At the DFT (LDA) level, TiSnS4 (titanium tin sulfide) [P-3m1] shows a theoretical VBM–CBM gap of 0.15 eV.
According to rev-vdW-DF2, ferrous chloride (FeCl2) [C2/m] (remark: not the ground state) has a theoretical VBM–CBM gap of 0.00 eV.
At the B3LYP level, Al3InP4 [P-43m] (+0.5% biaxial strain in the (001) plane) shows a theoretical VBM–CBM gap of 3.09 eV.
At the DFT-PBE level, Hf2Au [I4/mmm] (+1.5% biaxial strain in the (001) plane, other dimensions held) shows a theoretical VBM–CBM gap of 0.00 eV.
At the DFT (LDA) level, an ultrathin sheet of molybdenum ditelluride (MoTe2) (uniaxial strain of +4.5% in the sheet plane, transverse to the shortest primitive vector) shows a theoretical VBM–CBM gap of 1.02 eV.
At the PBE0@PBE level, LuZn3PAs2 [P-6m2] (+1% [0001] uniaxial strain, lateral dimensions fixed) shows a theoretical VBM–CBM gap of 2.21 eV.
According to DFT-PBEsol, ordered Hf0.25Ti0.75O2 [Cm] (+2% (100) biaxial strain) has a theoretical VBM–CBM gap of 1.82 eV.
According to revPBE+SOC, an ultrathin sheet of antimony phosphide (SbP) (+4.5% equibiaxial in-plane strain) has a theoretical VBM–CBM gap of 0.23 eV.